crystal	symmetry	system	functional	remark	result
Al7BN8	Cm	Mn on Al's site, an ordered alloy, on the 4b site with 4 N neighbours at a mean 1.90 Å	r2SCAN with HSE06 band edges	such peaks were too low in GaN; this method missed its lab check on levels	luminescence peak if a centre of charge -1 captures a hole radiatively 1.92 eV
ScAl7N8	Cm	Pb on Sc's site, an ordered alloy	r2SCAN with HSE06 band edges	a charge may not be stable; such peaks were too low in GaN; this method missed its lab check on levels	luminescence peak if a centre of charge 0 captures a hole radiatively 2.94 eV
zircon (ZrSiO4)	-	lanthanum-on-zirconium substitution	r2SCAN with HSE06 band edges + a polaron self-interaction correction	such peaks were too low in GaN; this method missed its lab check on levels	luminescence peak if a centre of charge 0 captures an electron radiatively 4.59 eV
ZnMgSe2	P-4m2	lithium-on-zinc substitution, ordered phase of the alloy	r2SCAN+rVV10 with HSE06 band edges + a polaron self-interaction correction	such peaks were too low in GaN; this method missed its lab check on levels	luminescence peak if a centre of charge 0 captures an electron radiatively 1.84 eV